indium-doped wurtzite AlN (16.7% of cation sites), (0001) epitaxial film, +2% biaxial strain, alloy modeled by one Al40In8N48 SQS; r2SCAN (remark: not checked against measurements); longitudinal acoustic velocity along c (open circuit): 9.20 km s⁻¹
LuPdGa2 (space group Cmcm), r2SCAN structure, axes a < c < b; r2SCAN; ballistic conductance per unit area across the (001) plane: 0.471 ×10¹⁵ S/m²; ballistic conductance per unit area across the (100) plane: 0.536 ×10¹⁵ S/m²; ballistic conductance per unit area across the (010) plane: 0.441 ×10¹⁵ S/m²; ballistic conductance per unit area across the (110) plane: 0.520 ×10¹⁵ S/m²; ballistic conductance per unit area across the (101) plane: 0.525 ×10¹⁵ S/m²; ballistic conductance per unit area across the (011) plane: 0.485 ×10¹⁵ S/m²
carbon (C) (space group No. 227), sheared along [11-2] on the (111) plane with hydrostatic pressure held at 8 GPa, remaining stresses relaxed, stress and strain referenced to the hydrostatically compressed crystal; r2SCAN; lowest vibrational frequency of a small supercell strained 28% in shear (rigid translations removed, imaginary shown as negative): 16.38 THz
isomerization of the cyclic adsorbate cyclo[CH(O)CHCHCHCH]* to ring-opened CHCHCHCHCHO* on Ru(0001); r2SCAN+rVV10//rev-vdW-DF2 (remark: not checked against measurements); energy change of the surface reaction, each species adsorbed on its own: -0.67 eV
cubic diindium trioxide, bismuth atom occupying an indium lattice site, most stable configuration of each charge state; DD-r2SCAN (remark: not checked against measurements); donor level (+/0) above Ev: 2.30 eV; pressure coefficient of the (+1/0) transition level relative to the valence band maximum: 21 meV/GPa; d(EC − ET)/dp, +1/0 level: 15 meV/GPa
amorphous SiO2 with 4.1 OH per nm², band of the O-H stretch of weakly hydrogen-bonded OH bonded to Si (2 modes per cell) at the reacting site before the step O-H* + O-HfCl3* → (O)2HfCl2* + HCl (earlier: HfCl4 binds at O-H and loses Cl as HCl), 1.5 nm² cell; rev-vdW-DF2 (remark: not checked against measurements; one small patch, and a learned potential made the glass); IIR per cell (E ⊥ surface): 220 km/mol
gaseous Pt(allyl)2, name: bis(allyl)platinum; ωB97X-D3(BJ); stockholder (Hirshfeld) charge on Pt: 0.27 e; Hirshfeld charge on each allyl ligand: -0.14 e
fragmentation of gaseous AlCl(OSiH3) into AlCl and SiH3O⁻ upon electron capture; B2GP-PLYP-D3(BJ)//ωB97X-D3(BJ) (remark: not checked against measurements); thermodynamic threshold energy at 0 K: 0.60 eV
reaction CH3CO* + O* → CH2CO* + OH* on the Ni(111) surface; rev-vdW-DF2 (remark: this method missed its lab check; the barrier may be too low, as DFT didn't follow the whole path); activation energy Ea (reference: reactants adsorbed separately): 1.14 eV
hydrogenated a-SiCN containing 39 atom % H (Si36N22C28H54 supercell), reaction Si-CH3 + HCl → Si-Cl + CH4 of one molecule with one Si-CH3 bond, at the bond with the lowest-energy activated complex found; r2SCAN+rVV10 (remark: barely checked against measurements; the glass is a bond-switching model; probably about 0.2 eV too low, to judge by coupled cluster on molecules; a higher saddle may lie on the way); Ea (from the molecule's lowest state next to the bond): 0.85 eV
hydrogenated amorphous silicon carbonitride (SiCN:H) with 21% H (modelled as Si46N32C26H28), reaction Si-N + HF → Si-F + H-N of one molecule with one Si-N bond, at one 1.79 Å bond picked for a low product, with the attacked Si bonded to 1 H and 3 N, and the leaving N to 3 Si at angles of 89° and 120° to the bond; rev-vdW-DF2 on r2SCAN+rVV10 geometries (remark: not checked against measurements; the glass is a bond-switching model; this glass's gap and easiest reactions may be those of defects); pre-reactive complex energy relative to the separated reactants (free molecule and empty glass): -0.64 eV
the gas-phase reaction Ga(iPr-amd)3 → Ga(iPr-amd)2 + iPr-amd, iPr-amd: N,N'-diisopropylacetamidinato; ωB97M(2)//PBE0-D3(BJ) (remark: not checked against measurements); bond strength as the dissociation enthalpy at T = 298 K: 368.6 kJ mol⁻¹
gaseous NbO(NH2)2⁻, singlet, anion of: diamidooxoniobium; PBE0-D3(BJ)//ωB97X-D3(BJ); ΔE_elec(triplet − singlet): 0.27 eV
amorphous Si3N4 film surface (4.3 NH2/nm² and 4.3 NH/nm²) against amorphous SiO2 film surface (4.1 OH/nm²), initial uptake of bis(cyclopentadienyl)dihydridomolybdenum with no inhibitor, precursor gas at 10 Pa; transition-state theory on optB88-vdW//r2SCAN+rVV10 (no better than guessing on published processes) (remark: r2SCAN+rVV10 missed its lab check on sticking probabilities; first steps on ideal surfaces, not a film's selectivity; one patch of a glass that a learned potential made; the limits are for a further step that takes 1 s or no time; the slab has a lower form; this approach missed its lab check on selectivity; uptake on SiO2 may be too high); lower limit of log10 of the uptake rate on Si3N4 over that on SiO2 at 150 °C: -18.5; lower limit of log10 of the uptake rate on Si3N4 over that on SiO2 at 250 °C: -14.9; log10 of the Si3N4/SiO2 uptake rate ratio, upper limit, at 150 °C: -15.6; log10 of the Si3N4/SiO2 uptake rate ratio, upper limit, at 250 °C: -12.8
near-interface N dangling bond back-bonded to two Si for Si3N4 on Si(001), 1.6 Å into the amorphous Si3N4 from interface 2, total charge +1, reaction: N-H → bare N + H in a nearby bond; r2SCAN + transition-state theory with a kT/h prefactor (remark: one path at one site in one model; a carrier stays in the bands, so the reacting atoms have another charge; not checked against measurements); log10 of the forward rate constant (s⁻¹) from the ZPE-corrected barrier at 125 °C: -23.5; log10 of the forward rate constant (s⁻¹) from the ZPE-corrected barrier at 400 °C: -8.4
amorphous HfO2 surface with an OH density of 6.7 nm⁻², reaction O-[C5H13O2Si]* + HfCp(NMe2)3 → O-Hf(C5H5)(NMe2)2* + [C5H13O2Si]NMe2* (HfCp(NMe2)3 = (cyclopentadienyl)tris(dimethylamido)hafnium) at a full inhibitor layer of trimethoxy(propyl)silane (bound by Si(nPr)(OMe)3 + H* → SiC5H13O2* + CH4O; 2.5 per nm²), less one molecule per cell,, A = 1.19 nm² per cell; r2SCAN+rVV10 (remark: not checked against measurements; one patch of a glass that a learned potential made; other bonds change too); ΔEr for forming the adsorbed products from the non-interacting reactants: -0.05 eV
hydroxylated α-Al2O3(0001), with 15.3 bridging OH per nm², O atom (in C3H9HfO3; bonded to C and Hf; accepting an H bond from O; one of 3 alike) of the adsorbed product of the step O-H* + Hf(OMe)4 → O-Hf(OMe)3* + MeOH, coverage 0.73 per nm²; r2SCAN+rVV10 (remark: the product may have lower forms); O–C bond length: 1.40 Å; O–Hf bond length: 2.02 Å; H···acceptor distance of the hydrogen bond accepted from O: 1.69 Å; height z (z = 0 at the top heavy atom of the adsorbate-free surface): 2.3 Å
a-TiO2, one Ar atom, lowest-energy interstitial site of one cell, centre 2.5 Å from the nearest pristine host atom, shortest contact with the host Ar···O 2.78 Å, static configuration; r2SCAN+rVV10 (remark: a learned potential made the glass); net atomic charge on Ar (Bader): -0.01 e; largest atomic displacement u_max (glass atoms only): 0.29 Å; E_strain (glass): 0.20 eV
cyclo-C(O)CH2CHCHCHCH2CH2CH_ads at the Cu(111) surface; r2SCAN+rVV10//rev-vdW-DF2 (remark: the same calculation in rev-vdW-DF2 missed its lab check); formation energy relative to H2O(g), CH4(g) and H2(g): 9.17 eV
amorphous multicomponent oxide with In, Ga and Zn cations in a mole ratio of 5:1:6, O atom (bonded to 1 In and 2 Zn at 1.91 to 2.04 Å), defect-free quenched configuration #3; LAK on r2SCAN geometries (remark: such values missed their lab check; a learned potential made the glass); electric quadrupole coupling constant C_Q of the O-17 nucleus: 3.97 MHz
polar o-Hf0.5Zr0.5O2 with 3.12% of the cations replaced by Sr and 1.56% of the O sites left vacant as compensation, Zr16Hf15SrO63 SQS (one configuration), (001) film, in-plane strain +2% biaxial, single domain, long axis labelled 1, polarization axis labelled 3 with its sense taken from the fluorite parent; PBEsol (remark: not checked against measurements); elastic stiffness constant C11: 246 GPa; elastic stiffness constant C22: 339 GPa; elastic stiffness constant C33: 328 GPa; elastic stiffness constant C23: 103 GPa; elastic stiffness constant C13: 75 GPa; elastic stiffness constant C12: 77 GPa
amorphous InZnO_x (In/Zn = 1/3), nearest metal to an H on metal at interstitial H (charge -1); LAK ΔSCF on r2SCAN geometries (remark: not checked against measurements; a learned potential made the glass; some sites include a lasting rearrangement of the glass; most sites probably have a lower form); 1σ scatter in ΔEB(Zn 2p) over 15 sites where the atom is Zn: 0.21 eV
amorphous multicomponent oxide with In, Ga and Zn cations in a mole ratio of 3:1:1, O atom (of a hydroxyl; neighbours Ga at 2.15 Å (which has 5 O), In at 2.16 Å (5 O); H at 0.967 Å; 0.97 Å from the defect) at interstitial H (charge +1; as a hydroxyl; nearest metals Ga at 2.6 Å, In at 2.6 Å, In at 2.6 Å, In at 3.0 Å and Zn at 3.2 Å), broadened by 1 eV, energy scale aligned to the experimental peak of ZnO; r2SCAN with a full core hole (remark: not checked against measurements; a learned potential made the glass); σ_peak (O K-edge absorption, 1st of 3 peaks): 1.01 Mb; O K-edge XANES peak height (absolute cross section, 2nd of 3 peaks): 1.09 Mb; O K-edge NEXAFS cross section at the 3rd of 3 maxima: 0.73 Mb
a-Nb2O5, reaction Nb-O + H2O → Nb-OH + H-O of one molecule with one Nb-O bond, at one 1.86 Å bond picked for a low transition state and for a low product, with the attacked Nb bonded to 5 O, and the leaving O to 2 Nb at an angle of 110° to the bond, in the product; r2SCAN+rVV10 (remark: a learned potential made the glass; other bonds change too; the attacked bond doesn't fully break); atoms-in-molecules (AIM) charge on the Nb undergoing attack: 2.86 e; QTAIM charge of the leaving O atom: -1.25 e; AIM charge on the oxygen atom from the reactant molecule: -1.21 e; AIM charge on the hydrogen atom being transferred: 0.64 e